crystal	symmetry	system	method	remark	result
Al8P6AsSb	Amm2	neutral missing Al atom (next to 1 As and 3 P), 32-atom cell	r²SCAN	-	mean outward shift of the defect site's first shell of neighbours -0.015 Å; largest shift of a host atom 0.296 Å
NiPd5(10-10) surface	R32	6.7 Å film	HSE06	doubtful: it includes the strain energy of another functional's geometry	surface energy 1.27 J/m²
SrCaAuSi3	Fmmm	-	HISS	-	density of states within about 0.4 eV of the Fermi level 0.129 states/eV per atom
full-Heusler InCu2Mn(110) surface	-	6.5 Å film	PBEsol	-	surface energy 1.37 J/m²
Sn3ZrS7Te	P3m1	neutral missing Sn atom (site 1 of 3), 36-atom cell, from the pure elements	SevenNet-0 (machine-learned potential)	doubtful: it includes the strain energy of another functional's geometry	formation energy 0.72 eV
ε-elemental iron	-	-	PBEsol+DMFT	-	largest lasting moment of a d shell in the paramagnet 0.310 μB; largest instantaneous moment of a d shell 1.855 μB
Au3PtSc4	Pmmm	neutral missing Sc atom (next to 8 Au), 32-atom cell, from the pure elements	HSE06	doubtful: it includes the strain energy of another functional's geometry	formation energy 2.09 eV
CuCdTi4	Pmmn	-	PET-OMat-S (machine-learned potential)	-	elastic Debye temperature 357.4 K